Crystal & System & Functional & Remark & Core-level Hf 4f7/2 binding energy (from the vacuum level of the adsorbate-free surface, calibrated to one measured line) [eV] \\
\hline
hydroxylated monoclinic HfO2(-111), with 2.3 terminal OH and 2.3 bridging OH per nm² & surface Hf atom (bonded to 6 O, and to I of the adsorbate; 1.9 Å below the adsorbate-free surface's top heavy atom) beside intact adsorbed HI, coverage 0.76 per nm² & PBEsol ΔSCF on r²SCAN+rVV10 geometries & its lab check passed, but had no case like this; its calibration, in a metal, may not carry over; at best metastable, as a reacted form is lower; less sure for a transition metal in a compound & 21.12 \\
unterminated 4H-SiC(11$\bar{2}$0) surface & Hf atom (bonded to 4 N, and to C of the surface) of intact adsorbed Hf(NMe2)4, adsorbed at an areal density of 0.93/nm² & PBEsol ΔSCF on r²SCAN+rVV10 geometries & its lab check passed, but had no case like this; partly dissociated, with a bond stretched by over 18%; its calibration, in a metal, may not carry over; less sure, as electrons probably drifted into a level that the hole pulls down; less sure for a transition metal in a compound & 21.95 \\
α-quartz SiO$_{2}$(10$\bar{1}$0) surface with vicinal silanols at 7.6 per square nanometre & Hf atom (bonded to 4 Cl, and to O of the surface) of intact adsorbed HfCl4, adsorbed at an areal density of 0.76/nm² & HSE06 ΔSCF on r²SCAN+rVV10 geometries & its lab check passed, but had no case like this; its calibration, in a metal, may not carry over; less sure for a transition metal in a compound & 23.31 \\
InGaZnO$_{4}$ (amorphous, 6.9 surface OH per nm²) & Hf atom (bonded to 4 N, and to O of the surface) of intact adsorbed Hf(NEtMe)4, adsorbed at an areal density of 0.43/nm² & PBEsol ΔSCF on r²SCAN+rVV10 geometries & its lab check passed, but had no case like this; one small patch, and a learned potential made the glass; the surface is metastable, as it has a lower form; its calibration, in a metal, may not carry over; at best metastable, as a reacted form is lower; less sure for a transition metal in a compound & 19.85 \\
β-Si3N4(10-10) with 4.5 NH2 and 4.5 NH per nm² & Hf atom (bonded to 4 N, and to 2 N of the surface) of intact adsorbed Hf(NMe2)4, coverage 0.76 per nm² & r²SCAN ΔSCF on r²SCAN+rVV10 geometries & its lab check passed, but had no case like this; its calibration, in a metal, may not carry over; less sure for a transition metal in a compound & 18.66 \\
Ta$_{2}$O$_{5}$ (amorphous, 4.7 surface OH per nm²) & Hf atom (in C7H12HfNO; bonded to N, O and 5 C, and to 2 O of the surface) of the adsorbed product of the step O-Hf(C5H5)(NMe2)2* + H2O → O-Hf(C5H5)(NMe2)(OH)* + HNMe2 (earlier: HfCp(NMe2)3 binds at O-H and loses NMe2 as HNMe2), adsorbed at an areal density of 0.79/nm² & HSE06 ΔSCF on r²SCAN+rVV10 geometries & its lab check passed, but had no case like this; one small patch, and a learned potential made the glass; the surface is metastable, as it has a lower form; its calibration, in a metal, may not carry over; the product may have lower forms; less sure for a transition metal in a compound & 21.07 \\